amorphous multicomponent oxide with In, Ga and Zn cations in a mole ratio of 3:1:2, 36 In atoms, defect-free, melt-quenched sample 5
functional: r2SCAN
remark: not checked against measurements; a learned potential made the glass
site-averaged In 1s binding energy shift ΔEB neglecting final-state effects for the 4 atoms with a first coordination shell of 4 O, relative to the overall In average: 0.07 eV
site-averaged In 1s binding energy shift ΔEB neglecting final-state effects for the 20 atoms with a first coordination shell of 5 O, relative to the overall In average: 0.05 eV
site-averaged In 1s binding energy shift ΔEB neglecting final-state effects for the 12 atoms with a first coordination shell of 6 O, relative to the overall In average: -0.11 eV

amorphous In-Ga-Zn oxide (In:Ga:Zn = 2:2:1), 28 In atoms, defect-free, quenched sample 3
functional: r2SCAN
remark: not checked against measurements; a learned potential made the glass
site-averaged In 1s binding energy shift ΔEB neglecting final-state effects for the 6 atoms with a first coordination shell of 5 O, relative to the overall In average: 0.18 eV
site-averaged In 1s binding energy shift ΔEB neglecting final-state effects for the 21 atoms with a first coordination shell of 6 O, relative to the overall In average: -0.05 eV

low-density amorphous InGaZnO4 (5.53 g/cm³), 24 In atoms, defect-free, melt-quenched sample 8
functional: r2SCAN
remark: not checked against measurements; a learned potential made the glass
site-averaged In 1s binding energy shift ΔEB neglecting final-state effects for the 13 atoms with a first coordination shell of 5 O, relative to the overall In average: 0.09 eV
site-averaged In 1s binding energy shift ΔEB neglecting final-state effects for the 10 atoms with a first coordination shell of 6 O, relative to the overall In average: -0.09 eV

amorphous multicomponent oxide with In, Ga and Zn cations in a mole ratio of 1:3:6, 7 In atoms, defect-free, melt-quenched sample 3
functional: r2SCAN
remark: not checked against measurements; a learned potential made the glass
site-averaged In 1s binding energy shift ΔEB neglecting final-state effects for the 5 atoms with a first coordination shell of 5 O, relative to the overall In average: 0.01 eV